Computed values

A neutral vacancy on the tin sublattice (site 2 of 2) in SnSi3C2Ge2 (space group P3m1) (48-atom supercell) was studied in r²SCAN, where its DOS within ~0.4 eV of EF equals 0.152 states/eV per atom.
Within HSE06, Zr3Ge2 (space group P4/mbm) is found to have a DOS within ~0.4 eV of EF of 0.581 states/eV per atom.
Gallium on the silicon site in YRh4Si2 (space group P4_2/mnm) (site fraction 1/8) was studied in r²SCAN, where its DOS within ~0.4 eV of EF equals 0.619 states/eV per atom.
Within r²SCAN, a neutral vacancy on the nitrogen sublattice (site 2 of 5) in InAl5N5As (space group P3m1) (36-atom supercell) is found to have a DOS within ~0.4 eV of EF of 0.181 states/eV per atom.
Within SCAN+rVV10, chlorine on the sulfur site in rock salt lutetium monosulfide (space group Fm-3m) (25% Cl substitution) is found to have a DOS within ~0.4 eV of EF of 0.443 states/eV per atom.
Iron on the titanium site in cubic titanium trialuminide (site fraction 1/8) was studied in PBEsol, where its DOS within ~0.4 eV of EF equals 0.568 states/eV per atom, its spin polarization near EF equals -12.42 %, its total spin magnetic moment of the cell equals 2.34 Bohr magnetons and its maximum site-projected spin moment equals 2.075 Bohr magnetons.
Ti6Al7 (space group R-3m) was studied in r²SCAN, where its DOS within ~0.4 eV of EF equals 0.576 states/eV per atom.
Within rSCAN, Ta2WSn (space group Ama2) is found to have a DOS within ~0.4 eV of EF of 0.462 states/eV per atom.
Molybdenum on the manganese site in L12 MnNi3 (site fraction 1/8) was studied in HSE06, where its DOS within ~0.4 eV of EF equals 0.238 states/eV per atom, its spin polarization near EF equals 6.67 %, its total spin magnetic moment of the cell equals 42.62 Bohr magnetons and its maximum site-projected spin moment equals 3.953 Bohr magnetons.
A neutral vacancy on the gallium sublattice in Hf6CuGa2 (space group P-62m) (27-atom supercell) was studied in rev-vdW-DF2, where its DOS within ~0.4 eV of EF equals 0.982 states/eV per atom.
Within r²SCAN, chlorine on the nitrogen site (6-fold site) in Ca3Ta3WN8 (space group R-3m) (site fraction 1/16) (remark: doubtful: the average over energy may be far from the value at the Fermi level itself, and can even change the other way) is found to have a DOS within ~0.4 eV of EF of 0.373 states/eV per atom.
Zr8Ga2BC (space group P422) was studied in LDA, where its DOS within ~0.4 eV of EF equals 0.941 states/eV per atom and its ΔH_mix relative to Zr4GaB (P4/mcc) and Zr4GaC (P4/mcc) equals 2.525 meV/atom.